Simulation summary

With GGA-PBEsol, we obtain for the neutral Ru vacancy in tetragonal TiRuZn (space group I4mm) (27 atoms per supercell, pure elements as reference) a defect formation energy of 2.16 eV. Calculations on neutral interstitial H in tetragonal NiAg8 (space group I4/mmm) (27 atoms per supercell, pure elements as reference) with GGA-PBEsol yield a defect formation energy of -0.01 eV. Calculations on the neutral Ca vacancy in monoclinic CaAuZn3 (space group C2/c) (30 atoms per supercell, pure elements as reference) with r²SCAN yield a defect formation energy of 2.83 eV. Calculations on the neutral W vacancy in tungstenite (tungsten disulfide) (space group P63/mmc) (24-site supercell, μ_W at the W-rich limit) with r²SCAN (remark: doubtful: it includes the strain energy of another functional's geometry) yield a defect formation energy of 6.47 eV.